Computed values

Crystal  Space group  Case  Functional  Remark  Result
surface-hydroxylated m-HfO₂(1̄11) (2.3 OH_t and 2.3 OH_br per nm²)  -  surface O atom (bonded to Hf, and to Si of the adsorbate; accepting an H bond from O; 0.1 Å above the adsorbate-free surface's top heavy atom) beside reacted SiMe2Cl2 (split into C2H6ClSi (on Hf and O) and Cl (on Hf)), surface coverage 0.76 nm⁻²  r2SCAN+rVV10  other products may be lower  d(O–Hf) 2.05 Å; O–Si(ads) bond length 1.61 Å; H···A contact length of the accepted hydrogen bond (D = O) 2.10 Å
wurtzite AlN(0001) capacitor with short-circuited Pt(111) electrodes  -  8 cation planes thick, fcc Pt strained to fit the film, single domain, with 1/3 F added for each outermost cation at its top interface, polarized away from the top interface, planes counted from the interface that the polarization points away from  r2SCAN+rVV10  not checked against measurements; an interface reacted  mean Bader charge per cation in cation plane 7 2.40 e; mean Bader charge per cation in cation plane 8 2.36 e
a single Ge adatom on bare TiN(111), ending in Ti  -  -  r2SCAN+rVV10  not checked against measurements; the slab's magnetism may be an artefact  ΔE_ads from the free atom (negative = exothermic) -4.990 eV
amorphous SiO₂ surface carrying 4.1 × 10¹⁴ OH/cm²  -  band of the Si-O stretch of OH bonded to Si (one mode per cell) at the reacting site after the step O-H* + SiPh(OMe)3 → O-SiPh(OMe)2* + MeOH, 1.5 nm² supercell  PBEsol  not checked against measurements; one small patch, and a learned potential made the glass; the product may have lower forms  out-of-plane IR intensity per cell 34 km/mol
aqueous [Bi(C6H5O2)(H2O)6]²⁺  -  distorted pentagonal bipyramidal, singlet, ligand bound by 1 phenolic O, protonated at phenolic O; ligand, in any protonation state: catecholate  B3LYP-D4/C-PCM with no outer waters  -  O–H bond length of the H with the most positive partial charge 0.972 Å; E_ZPE 642.6 kJ mol⁻¹; ligancy of Bi 7
alpha-Al₂O₃  R3̄c  Mg_{Al}-C_{Al} complex, charge -1, spin 1/2, about C1 symmetry, nucleus: Al with 6 O at 1.76 to 2.08 Å, 2.9 Å from the atom with the most spin  PBEsol on HSE06 geometries  -  quadrupole coupling constant CQ(²⁷Al) -7.45 MHz; atomic spin population (Voronoi partitioning) 0.006 electrons
H₂ adsorbate on RhSi(011) in the MnP structure type (axis setting b < a < c), Si-terminated and precovered with 15.2 H atoms per nm²  -  1.58 nm² surface supercell  rev-vdW-DF2  -  q_ads (Bader) -0.01 e; ΔWF on adsorption -0.02 eV; highest harmonic wavenumber of the adsorbate 4273 cm^-1
Rh_Mo in MoSi₂(101̄1) (hexagonal, Si termination, site depth 4.6 Å)  -  -  RPBE on rescaled rev-vdW-DF2 geometries  the same calculation in rev-vdW-DF2 missed its lab check on pure metals  ΔE_sub (Rh from Rh(s), Mo to Mo(s)) 0.33 eV
bare Ta(110) surface  -  O atom (bonded to C, and to 2 Ta of the surface) of intact adsorbed hexafluoroacetylacetone (enol), surface coverage 0.81 nm⁻²  PBEsol ΔSCF on r2SCAN+rVV10 geometries  not checked against measurements  core-level O 1s binding-energy shift (relative to O bonded to C in gaseous Hhfac, after adding the adsorbate-free surface's work function) -1.99 eV
Si₂N₂O  Cmc2₁  O_{N}-Al_{Si} complex, charge +1, spin 1/2, about C1 symmetry, nucleus: O with 2 Si at 1.73 Å and 1 Al at 1.85 Å, part of the defect, 2.89 Å from the atom with the most spin  HSE06  -  isotropic part of the ¹⁷O hyperfine tensor 1.22 MHz; uniaxial hyperfine constant b of the oxygen-17 nucleus (A∥ = a + 2b) -0.21 MHz; ¹⁷O CQ 5.23 MHz; EFG asymmetry parameter η 0.65; atomic spin population (Voronoi partitioning) -0.002 electrons; net p-electron spin within the atom's projector augmented-wave sphere -0.001 electrons
amorphous In-Ga-Zn oxide (In:Ga:Zn = 1:4:1)  -  Ga atom (bonded to 4 O; 3.23 Å from the defect) at interstitial H (charge -1; as H on metal; nearest metals In at 1.8 Å, In at 3.0 Å, Ga at 3.1 Å, Ga at 3.2 Å and Ga at 3.2 Å)  r2SCAN  such values missed their lab check; a learned potential made the glass; usually not the lowest form at this charge; includes a lasting rearrangement of the glass  C_Q(⁷¹Ga) 23.3 MHz; EFG asymmetry parameter η 0.52
substitutional Ga on the W site in amorphous WSi₂  -  average over sites  r2SCAN  not checked against measurements; a learned potential made the glass  substitution energy relative to bulk Ga and bulk W 1.56 eV
C  Fd-3m  N on C's site next to S on C's site, charge 0, spin 1/2, about Cs symmetry, nucleus: N with 3 C at 1.44 to 1.45 Å, part of the defect, 2.13 Å from the atom with the most spin  r2SCAN on HSE06 geometries  this charge is never the stable one  ¹⁴N quadrupole coupling constant e²qQ/h -8.46 MHz; atomic spin population (Voronoi partitioning) 0.015 electrons
non-crystalline In–Ga–Zn oxide with [In]:[Ga]:[Zn] = 3:1:1  -  O atom (neighbours In at 2.00 Å (which has 5 O), In at 2.02 Å (5 O), In at 2.07 Å (6 O)), quenched structure 7, no defects, broadening of 1 eV, energy axis shifted so the ZnO peak matches experiment  r2SCAN with half a core hole  not checked against measurements; a learned potential made the glass  O K-edge XANES peak height (absolute cross section, peak 1 of 2) 0.90 Mb; O K-edge absorption cross section at the 2nd of 2 peaks 1.00 Mb
Ag  Fm3̄m  free-standing (111) slab, 0.71 nm thick,, slab of 3 atomic layers, ordered O adlayer (6.9 atoms/nm²) on the top surface  PBEsol on rescaled r2SCAN geometries  -  Fermi-level DOS normalized per conductor atom 0.539 states/(eV atom)
amorphous InGaZnO4  -  O atom (neighbours Ga at 1.96 Å (which has 3 O), Ga at 2.04 Å (5 O), In at 2.16 Å (5 O), Zn at 2.32 Å (5 O), Zn at 2.47 Å (4 O); 2.73 Å from the defect) at an O vacancy holding one H (charge 0; as H on metal; the missing O was bonded to 3 In and 1 Zn; nearest metals Zn at 1.8 Å, In at 2.2 Å, In at 2.4 Å, In at 2.6 Å and Zn at 3.0 Å)  LAK on r2SCAN geometries  not checked against measurements; a learned potential made the glass; it may ionize in a larger cell; this form is never the stable one in HSE06  A_iso(¹⁷O) -88.0 MHz; principal ¹⁷O HFCC (smallest in magnitude) -79.0 MHz; intermediate-magnitude principal component of the oxygen-17 hyperfine interaction -79.0 MHz; ¹⁷O HFC tensor principal value of greatest magnitude -107 MHz
reaction Sc(Me-amd)Cp2(g) + 3/2 SiH3N(CH3)2(g) → ScSi(s) + 27/4 C2H4(g) + 7/2 HCN(g) + 1/2 SiH4(g)  -  Me-amd: N,N'-dimethylacetamidinate  optB88-vdW//rev-vdW-DF2  this method missed its lab check, putting depositions too far uphill  electronic energy of reaction 10.11 eV; Gibbs free energy change at 200 °C for gaseous reactants and products each at 1 bar 3.38 eV; Gibbs free energy change at 300 °C for gaseous reactants and products each at 1 bar 2.09 eV; Gibbs free energy change at 400 °C for gaseous reactants and products each at 1 bar 0.83 eV
P_Rh at the RhAl(110)/α-quartz SiO₂(0001) coincidence interface with O-terminated SiO₂  -  solute coverage 1 atom per 1.25 nm², 10:6 coincidence cell, 0° rotation, SiO₂ strained 0.9% and -1.1%  r2SCAN  not checked against measurements; an idealized interface, with no sites tried inside the SiO2; the partner has distorted  segregation energy at the most stable site, relative to a substitutional site in bulk RhAl (negative = favorable segregation) -6.40 eV
silicon vacancy (V_Si) in the vicinity of the Si(111)-SiO₂ interface  -  Δz = 1.5 Å into Si from interface 2, site with coordination 4 (all Si)  TASK  one site in one model; shallow levels aren't counted; includes a wider rearrangement of the stack; the carrier is trapped on other atoms nearby  stable charge state q for EF = EV (Si) 0.00 e; stable charge state at the Si CBM -1 e
In-Ga-O in the amorphous phase (In:Ga at. ratio 2:1)  -  O atom (bonded to 2 In and 1 Ga; 2.94 Å from the defect) at an O vacancy (charge +2; the missing O was bonded to 2 In and 1 Ga; nearest metals Ga at 2.0 Å, In at 2.0 Å, In at 2.5 Å, In at 3.4 Å and In at 3.4 Å)  HSE06 on r2SCAN geometries  such values missed their lab check; a learned potential made the glass  ¹⁷O quadrupolar coupling constant C_Q 5.23 MHz
Si-O bond-breaking step in wet etching of low-k SiCOH (modeled by the Si(CH₃)F₂-OSiH₃ cluster) by aqueous HF₂⁻  -  with 3 extra explicit water molecules and 1 M etchant, via an associative route  DLPNO-CCSD(T)/CBS//B3LYP-D4 plus ωB97M-V/SMD solvation  this method missed its lab check  relative Gibbs energy of the pre-reactive complex (25 °C, separated reactants as zero) 30.6 kJ mol⁻¹; G(TS1) − G(separated reactants) for Si–F formation at 25 °C 41.9 kJ mol⁻¹; ΔG of the first intermediate (adduct) vs. separated reactants at 25 °C 25.3 kJ mol⁻¹; relative Gibbs energy of the adduct INT2 (25 °C, separated reactants as zero) 39.3 kJ mol⁻¹; relative free energy of the product complex (PC) at 25 °C, with the sum of the isolated reactants set to zero 10.2 kJ mol⁻¹
AlN  -  Zn_{Al}-Zn_{Al} complex, charge +1, spin 3/2, about Cs symmetry, nucleus: Al with 4 N at 1.86 to 1.89 Å, 1.89 Å from the atom with the most spin  DD-PBE0 on HSE06 geometries  -  quadrupole coupling constant CQ(²⁷Al) -4.88 MHz; atomic spin population (Voronoi partitioning) -0.004 electrons
polar Pca2₁ phase of HfO₂ with 12.5 cat.% Y and compensating vacancies on 3.12% of O sites  -  (001) film, εxx = εyy = +2%, single SQS cell (Hf₂₈Y₄O₆₂)  r2SCAN+rVV10  -  effective coordination number of Y 6.7; average first-shell bond length of Y 2.303 Å; effective coordination number of Hf 6.4; average first-shell bond length of Hf 2.134 Å; effective coordination number of O 3.3; average first-shell bond length of O 2.148 Å
bare InP(110)  -  etch step CH3F(g) → CH3 (on 1 P) + F (on 1 In) (CH3F breaking its C-F bond), 1.47 nm² cell  rev-vdW-DF2//r2SCAN+rVV10  not checked against measurements  forward activation barrier starting from the adsorbed reactant 0.63 eV; saddle-point energy relative to the separated reactants 0.27 eV; reverse activation energy 1.74 eV
reaction Ru(C6H6)(tmm)* → Ru(tmm)* + C6H6* on Ru(0001) precovered with 7.5 CO per nm²  -  1.59 nm² cell, tmm: trimethylenemethane  r2SCAN+rVV10//rev-vdW-DF2  the same calculation in rev-vdW-DF2 missed its lab check on clean surfaces' barriers; any barrier to entering the layer is left out; DFT didn't follow the whole path  apparent activation energy relative to the gas-phase reactant -1.09 eV
AlHCl adsorbed on Al/Cu-terminated η2-CuAl(001) (axes b < c < a)  -  -  optB88-vdW//rev-vdW-DF2  the same calculation in rev-vdW-DF2 missed its lab check  formation energy relative to Al(s) and HCl(g) -2.14 eV
In-Ga-O in the amorphous phase (In:Ga at. ratio 1:1)  -  O atom (bonded to 3 In at 2.05 to 2.13 Å), defect-free quenched configuration #7  HSE06 on r2SCAN geometries  such values missed their lab check; a learned potential made the glass  ¹⁷O quadrupolar coupling constant C_Q 5.33 MHz
amorphous Si₃N₄ functionalized with NH₂ (4.3/nm²) and NH (4.3/nm²)  -  etch step (*N)SiF3 + HF(g) + HF(g) → *NH + HF(g) + SiF4(g) (HF breaking the last Si-N back bond, with a second HF as the proton's relay; once the site has reacted with 2 HF; the site also has a dative bond to *NH2), silicon atom with starting bonds of 1.61, 1.61 and 1.63 Å to fluorine and 1.73 and 2.15 Å to nitrogen, losing the 1.73 Å bond, 1.16 nm² simulation cell  rev-vdW-DF2//r2SCAN+rVV10  r2SCAN+rVV10 missed its lab check on barriers; a barrierless path may exist; a higher saddle may lie on the way; its edge-sharing tetrahedra may be unusually reactive; one patch of a glass that a learned potential made; one site of one small amorphous model; the relay never takes the proton; the saddle covers only part of the step; the surface is metastable, as it has a lower form  E(TS) − E(adsorbed reactants) 1.39 eV; saddle-point energy relative to the separated-reactant asymptote -0.02 eV; ΔE‡_rev (from an intermediate) 1.58 eV
bilayer of GaSe-type Ga2SeTe (Se-Ga-Ga-Te from the bottom) on ZrSe2 in AbC BaaB stacking  -  stacking listed bottom to top, anions in uppercase, layers strained to a common in-plane lattice constant  optB86b-vdW  not checked against measurements; rough, as the gap is nearly or fully closed; sensitive to the choice of valence shells  energy relative to AbC AccA stacking 13.20 meV per unit cell; vdW gap d_vdW (atomic plane to atomic plane) 3.148 Å
hafnon (HfSiO₄)  -  Ni_{Hf}, charge -2, spin 1, about C2v symmetry, nucleus: Ni with 6 O at 2.07 to 2.20 Å, part of the defect and with the most spin  DD-PBE0 on HSE06 geometries  transition-metal guests' couplings missed their lab check; much of the isotropic part may be the PAW potential's error; the orbital term is left out, and may be large  isotropic component of the nickel-61 hyperfine tensor 71.3 MHz
Si on Sn's site in free-standing monolayer SnSe (puckered)  -  -  dielectric-dependent range-separated hybrid r2SCAN  an unsure charge correction; such values missed their lab check  (+2/0) thermodynamic transition level above the valence band edge 0.57 eV; (+2/0) thermodynamic transition level below the conduction band edge 1.62 eV; ε(+2/0) vs. vacuum -4.51 eV
HfZrO4  Pc  W on Hf's site next to interstitial H, polar orthorhombic phase, Hf and Zr in alternate (001) planes, charge 0, spin 1/2, about C1 symmetry, nucleus: O with 1 H at 2.08 Å, 1 W at 2.12 Å, 2 Zr at 2.14 to 2.32 Å and 1 Hf at 2.15 Å, 2.12 Å from the atom with the most spin  HSE06  -  isotropic part of the ¹⁷O hyperfine tensor 3.45 MHz; uniaxial hyperfine constant b of the oxygen-17 nucleus (A∥ = a + 2b) -3.85 MHz; ¹⁷O CQ -3.69 MHz; EFG asymmetry parameter η 0.52; atomic spin population (Voronoi partitioning) 0.021 electrons; net p-electron spin within the atom's projector augmented-wave sphere 0.001 electrons